Q: What does ωB97M-V//r2SCAN+rVV10 give for the etch step HBr(g) → Br (on 1 Ti) + H (on 1 O) (HBr splitting its H-Br bond, starting over Ti and O) on hydroxylated anatase TiO2(001), with 4.7 terminal OH per nm² (1.28 nm² cell) (remark: not checked against measurements; other bonds change too)?
A: The energy change for the same dissociation on going from isolated reactants to the most stable product identified (whose bonding need not match the equation) is -0.64 eV.